Calculations on the (10-1) surface plane of MoB (molybdenum monoboride) (No. 11) with r2SCAN meta-GGA yield an E_vac − E_F of 4.69 eV.